Calculated properties

Task: estimate the r2SCAN result for He trapped at a vacancy of O in RuO2 (P42/mnm) (remark: not checked against measurements; run without spin, though r2SCAN would give the crystal moments; it has a very soft mode at the vacancy, so its vibrations are rough).
Answer: log10 of the vacancy concentration per host atom required to trap 50% of the He at 100 °C -21.2, log10 of the vacancy concentration per host atom required to trap 50% of the He at 400 °C -12.1 and log10 of the vacancy concentration per host atom required to trap 50% of the He at 800 °C -8.0

Task: estimate the r2SCAN result for helium trapped by the aluminum vacancy in RhAl (Pm-3m) (remark: not checked against measurements).
Answer: log10 of the vacancy concentration per host atom required to trap 50% of the He at 100 °C -51.7, log10 of the vacancy concentration per host atom required to trap 50% of the He at 400 °C -28.3 and log10 of the vacancy concentration per host atom required to trap 50% of the He at 800 °C -17.5

Task: estimate the RPBE on rescaled r²SCAN geometries result for He trapped at a vacancy of N in HfN (Fm-3m) (remark: not checked against measurements).
Answer: log10 of the vacancy concentration per host atom required to trap 50% of the He at 100 °C -10.7, log10 of the vacancy concentration per host atom required to trap 50% of the He at 400 °C -6.5 and log10 of the vacancy concentration per host atom required to trap 50% of the He at 800 °C -4.5